| Formula | Case | Method | Remark | E(parent bulk) − E(monoclinic P21/c bulk) [meV per cation] |
|---|---|---|---|---|
| unsupported 5-cation-layer Hf₀.₅Zr₀.₅O₂ (101) slab cleaved from the tetragonal P42/nmc phase | indices based on a 3.6 × 3.6 × 5.2 Å unit cell, layered Hf/Zr ordering, 2 adsorbed H₂O per face, 45 Å² surface cell | r²SCAN+rVV10 | not checked against measurements | 94.9 |
| unsupported 5-cation-layer HfO₂ (110) slab cleaved from the tetragonal P42/nmc phase | indices based on a 3.6 × 3.6 × 5.2 Å unit cell, bare surfaces, symmetry preserved | r²SCAN on r²SCAN+rVV10 geometries | not checked against measurements | 147.5 |
| slab model of the cubic ZrO₂ (100) surface (Fm-3m, free-standing, 5 cation layers) | clean slab with symmetry constraints | HSE06 on r²SCAN+rVV10 geometries | not checked against measurements | 169.9 |